silicon diffusion in bulk face-centered cubic copper by RPBE (remark: the same calculation in r2SCAN missed its lab check) => migration barrier of the pair of substitutional Si and a vacancy on Cu sites 0.65 eV